Simulation summary

At the DFT (r2SCAN) level, the 13 O atoms (those within 4 Å of the defect) at an O vacancy holding one H (charge +1; as H on metal; the missing O was bonded to 1 In, 1 Ga and 2 Zn; nearest metals Ga at 1.9 Å, Zn at 2.3 Å, Zn at 2.4 Å, In at 2.5 Å and Zn at 3.2 Å) in amorphous InGaZnO4 (remark: not checked against measurements; a learned potential made the glass; without the cell's charged background, about 0.2 eV higher per unit of positive charge) shows a mean O 1s ΔBE (initial state, same atoms, defective minus defect-free) of 0.08 eV.